DFT results

Compound & Case & Theory & Remark & Result \\
\hline
amorphous HfO2 surface bearing 6.7 OH groups per nm² & reaction O-H* + HfCp(OMe)3 → O-Hf(OMe)3* + CpH (HfCp(OMe)3 = (cyclopentadienyl)trimethoxohafnium) at a full inhibitor layer of aniline (bound by aniline + OH* → C6H6N* + H2O; 4.2 per nm²), less one molecule per cell,, surface cell area 1.19 nm² & r2SCAN+rVV10 & one patch of a glass that a learned potential made & Bader partial charge on the reacting H atom in the transition-state structure 0.40 e; Bader partial charge on the reacting Hf atom in the transition-state structure 2.65 e; Bader partial charge on the reacting C atom in the transition-state structure -0.18 e \\
a-Si3N4 with 4.3 NH2/nm² and 4.3 NH/nm² & reaction N-H* + Hf(NMe2)4 → N-Hf(NMe2)3* + HNMe2 (Hf(NMe2)4 = tetrakis(dimethylamido)hafnium) at a full inhibitor layer of 1,2-ethanedithiol (bound by ethanedithiol + NH2* → C2H5S2* + NH3; 3.4 per nm²), surface cell area 1.16 nm² & r2SCAN+rVV10 & an unconfirmed saddle; one patch of a glass that a learned potential made; the reference layer relaxed to a lower form; the slab has a lower form & Bader partial charge on the reacting H atom in the transition-state structure 0.46 e; Bader partial charge on the reacting Hf atom in the transition-state structure 2.42 e \\